Calculated properties

bare Ru(0001) vs. bare amorphous HfO₂, initial uptake of bis(cyclopentadienyl)ruthenium with no inhibitor, precursor at 10 Pa by transition-state theory on rev-vdW-DF2//r²SCAN+rVV10 (no better than guessing on published processes) (remark: this method missed its lab check on sticking probabilities; first steps on ideal surfaces, not a film's selectivity; one patch of a glass that a learned potential made; the limits are for a further step that takes 1 s or no time; this approach missed its lab check on selectivity; uptake on Ru(0001) may be too high; uptake on bare HfO2 is rough) -> lower limit of log10 of the uptake rate on Ru(0001) over that on bare HfO2 (350 °C) 11.7, upper limit of log10 of the uptake rate on Ru(0001) over that on bare HfO2 (350 °C) 14.5